molecular N₂ at an interstitial site in a-InGaZnO₄ with a reduced density of 4.75 g/cm³, adjacent to a void, where the charge 0 state is an N₂ molecule with one N bound to Zn (2.35 Å) and one bound to no metal, Fermi energy at the conduction band edge, relative to gaseous N₂ by r2SCAN (remark: a learned potential made the glass; not checked against measurements; without dispersion; one site in one model) -> E_f (q = 0) -0.21 eV
H interstitial near the amorphous HfO₂/amorphous InGa₃Zn₂O₈ interface, amorphous InGa₃Zn₂O₈ layer, 1.1 Å away from interface 1, bonded to 1 oxygen when the charge is +1 and to 2 zinc when it is -1, Fermi level at the top of the valence band of amorphous InGa₃Zn₂O₈, with respect to H₂ molecules by HSE06 (remark: one site in one model; not checked against measurements) -> E_f (q = +1) -3.60 eV, E_f (q = -1) 4.14 eV
CH2CCCHCHC adsorbed on Rh(211) by optB88-vdW//rev-vdW-DF2 (remark: the same calculation in rev-vdW-DF2 missed its lab check) -> ΔE_f [CH₄(g)/H₂(g) reference] 5.60 eV
CH₂N_ads on iridium (111) by RPBE//rev-vdW-DF2 (remark: the same calculation in rev-vdW-DF2 missed its lab check) -> formation energy (gas-phase references: CH₄, NH₃, H₂) 1.89 eV
N on O's site in amorphous Ga2O3, at an O site originally bonded to Ga at 1.84 Å, Ga at 1.84 Å, Ga at 1.91 Å, Fermi level at the conduction band minimum, against ½N2 and ½O2 by HSE06 (remark: a learned potential made the glass; not checked against measurements, and a related check on crystals missed; one site in one model; may include the glass's own relaxation) -> E_f (q = +1) 6.66 eV, E_f (q = -1) 2.68 eV
CH3NC(CH3)NC adsorbed on Al/Ni-terminated NiAl(110) by RPBE//rev-vdW-DF2 (remark: the same calculation in rev-vdW-DF2 missed its lab check) -> formation energy (gas-phase references: CH₄, NH₃, H₂) 6.54 eV
Ru(10-11) slab with adsorbed cyclo[C(C(C)(CH₂))CHCHCCHCH] by rev-vdW-DF2 (remark: this method missed its lab check) -> ΔE_f [CH₄(g)/H₂(g) reference] 7.37 eV
Si-terminated MoSi₂(10-11) slab (hexagonal bulk structure) with SiHBr adsorbed by rev-vdW-DF2 (remark: this method missed its lab check) -> formation energy (gas-phase references: SiH₄, HBr, H₂) -1.75 eV
O-vacancy defect near the interface of an amorphous HfO₂ film on amorphous Al₂O₃, at a depth of 0.5 Å in amorphous HfO₂ from interface 2, with 1 Al and 3 Hf nearest neighbors, E_F = E_VBM of a-HfO₂, relative to molecular O₂ by HISS (remark: one site in one model; not checked against measurements) -> E_f (q = +1) 2.33 eV, E_f (q = 0) 6.37 eV, E_f (q = -1) 11.92 eV
(N₂)_i in amorphous In–Ga–Zn–O (In:Ga:Zn = 2:3:1), adjacent to a void, where the charge 0 state is an N₂ molecule with one N bound to In (2.53 Å) and one bound to no metal, Fermi energy at the conduction band edge, relative to gaseous N₂ by HSE06 (remark: a learned potential made the glass; not checked against measurements; without dispersion; one site in one model) -> E_f (q = 0) 1.63 eV
AlBrI₃ on Al-terminated Al₃Ta(110) by RPBE//rev-vdW-DF2 (remark: the same calculation in rev-vdW-DF2 missed its lab check; a bond is so stretched that an adsorbate may be little more than its pieces; some starts fell apart, so it may be short-lived) -> ΔE_form (ref. Al(s), HBr(g), HI(g), H₂(g)) -4.85 eV
O-vacancy defect near the interface of an amorphous Al₂O₃ film on amorphous In₃GaZn₂O₈, at a depth of 5.4 Å in amorphous In₃GaZn₂O₈ from interface 1, with 3 In and 1 Zn nearest neighbors, E_F = E_VBM of a-In₃GaZn₂O₈, relative to molecular O₂ by HISS (remark: one site in one model; a nearby site is lower; a lower state of another sort isn't counted; a lower structure may be missing; not checked against measurements) -> E_f (q = +2) -2.09 eV
H interstitial in an amorphous Ga-Zn mixed oxide (Ga:Zn = 5:1 by moles of metal), site-averaged, Fermi level at the conduction band minimum (n-type limit), ½H₂ reference by DD-PBE0 (remark: a learned potential made the glass; not checked against measurements; some of its traps are shallow in r2SCAN, and may ionise in a larger cell) -> E_f (q = -1) -0.11 eV
SiH₂F on Si-terminated NbSi₂(10-12) by optB88-vdW//rev-vdW-DF2 (remark: the same calculation in rev-vdW-DF2 missed its lab check) -> formation energy (gas-phase references: HF, SiH₄, H₂) -1.99 eV
SiICH2CHCH2 adsorbed on Co/Si-terminated CoSi2(110) by optB88-vdW//rev-vdW-DF2 (remark: the same calculation in rev-vdW-DF2 missed its lab check; the surface itself rearranges) -> ΔE_form (ref. CH₄(g), SiH₄(g), HI(g), H₂(g)) 0.28 eV
single O₂ molecule in an interstitial position in amorphous 3:1 In-Ga oxide, at a site beside a void where it rests at charge 0 as a triplet O2 molecule, with O bonded to In at 2.57 Å, and O bonded to In at 2.47 Å, Fermi level at the conduction band minimum, against O2 gas by HISS (remark: a learned potential made the glass; not checked against measurements, and a related check on crystals missed; without dispersion; one site in one model) -> E_f (q = 0) 1.61 eV, E_f (q = -1) 0.31 eV, E_f (q = -2) -0.64 eV
substitutional F on the O site in amorphous In-Ga-O (In:Ga = 1:2), fourfold oxygen site, bonds before substitution 1.93, 1.95 and 1.97 Å to Ga and 2.15 Å to In, ε_F at the CBM, ½F₂ and ½O₂ as references by HISS (remark: a learned potential made the glass; not checked against measurements; one site in one model; may include the glass's own relaxation; the ion has left its site, so it's more like an interstitial near a neutral vacancy) -> E_f (q = -1) 0.22 eV
CH2CH adsorbed on Ni/Si-terminated NiSi(010) (axes b < a < c) by RPBE//rev-vdW-DF2 (remark: the same calculation in rev-vdW-DF2 missed its lab check) -> ΔE_f [CH₄(g)/H₂(g) reference] 2.10 eV
SiH_ads on molybdenum (110) by RPBE//rev-vdW-DF2 (remark: the same calculation in rev-vdW-DF2 missed its lab check) -> ΔE_f [SiH₄(g)/H₂(g) reference] -1.20 eV
fluorine interstitial (F_i) in a-In-Ga-Zn-O with In:Ga:Zn = 2:1:3, site-averaged, Fermi level at the conduction band minimum (n-type limit), ½F₂ reference by HSE06 (remark: a learned potential made the glass; not checked against measurements) -> E_f (q = -1) -2.94 eV
cyclo-C(CHC)CHCHCHCH adsorbed on Ni(111) by RPBE//rev-vdW-DF2 (remark: the same calculation in rev-vdW-DF2 missed its lab check) -> ΔE_f [CH₄(g)/H₂(g) reference] 9.54 eV
SiI₂N(CH₃)₂ on Si-terminated TaSi₂(10-12) by r2SCAN+rVV10//rev-vdW-DF2 (remark: the same calculation in rev-vdW-DF2 missed its lab check) -> ΔE_form against gas-phase CH₄, NH₃, SiH₄, HI and H₂ -1.66 eV
SiBrI adsorbed on Si-terminated t-WSi₂(112) by rev-vdW-DF2 (remark: this method missed its lab check) -> ΔE_form (ref. HBr(g), SiH₄(g), HI(g), H₂(g)) -2.53 eV
CCHCHCC on the Al/Sc-terminated (111) surface of Al₃Sc by rev-vdW-DF2 (remark: this method missed its lab check) -> ΔE_f [CH₄(g)/H₂(g) reference] 6.88 eV
CHCHCHCHCH adsorbed on Si-terminated Mo5Si3(110) by rev-vdW-DF2 (remark: this method missed its lab check) -> ΔE_f [CH₄(g)/H₂(g) reference] 4.84 eV
SiF₂I on the Si-terminated (021) facet of TiSi₂ in the C49 structure (axis convention a < c < b) by RPBE//rev-vdW-DF2 (remark: the same calculation in rev-vdW-DF2 missed its lab check; a pose with a barely broken bond is lower; some starts fell apart, so it may be short-lived) -> ΔE_form (ref. HF(g), SiH₄(g), HI(g), H₂(g)) -3.04 eV
(O₂)_i in amorphous In–Ga–Zn–O (In:Ga:Zn = 4:1:1), adjacent to a void, where the 0 charge state is a spin-triplet O₂ molecule with one O coordinated to Zn at 2.33 Å and the other to no cation, E_F at the conduction band edge, with respect to gaseous O₂ by HSE06 (relaxed in HSE06) (remark: a learned potential made the glass; not checked against measurements, and a related check on crystals missed; without dispersion; one site in one model) -> E_f (q = 0) 1.03 eV, E_f (q = -1) 0.70 eV, E_f (q = -2) 0.23 eV
O-vacancy defect near the interface of an amorphous HfO₂ film on amorphous InGaZnO₄, 0.0 Å into the amorphous HfO2 from interface 1, at a site bonded to 2 Hf + 1 In + 1 Zn, Fermi level at the VBM of amorphous InGaZnO4, against O2 molecules by HSE06 (remark: one site in one model; includes a wider rearrangement of the stack; not checked against measurements) -> E_f (q = 0) 3.25 eV
oxygen vacancy near the Al₂O₃/GaN(0001) interface, GaN(0001)/a-Al₂O₃, Ga face, interface 1, 3.6 Å into a-Al₂O₃, site coordinated by 3 Al, Fermi energy at the GaN valence-band edge, vs. O₂ molecules by HISS (remark: one site in one model; a lower structure may be missing; not checked against measurements) -> E_f (q = +2) 0.25 eV
surface-bound COH on aluminum-terminated θ-CuAl₂(001) by RPBE//rev-vdW-DF2 (remark: the same calculation in rev-vdW-DF2 missed its lab check) -> formation energy (gas-phase references: CH₄, H₂O, H₂) 2.43 eV
Ni(cyclo[C(CHCH3)CHCHCHCH])(EtCp) adsorbed on Ni-terminated δ-Ni2Si(100) (axes b < a < c) by rev-vdW-DF2 (remark: this method missed its lab check) -> formation energy, ΔE_form, using solid Ni, CH₄ gas and H₂ gas as references 10.89 eV
O-vacancy defect near the interface of an amorphous Al₂O₃ film on amorphous InGaZnO₄, a-Al₂O₃ side, 2.0 Å from interface 2, site with 2 Al nearest neighbors, Fermi level at the valence band maximum of a-InGaZnO₄, O₂ molecule reference by HSE06 (remark: one site in one model; not converged with the cell's size; a lower structure may be missing; not checked against measurements) -> E_f (q = +2) -1.87 eV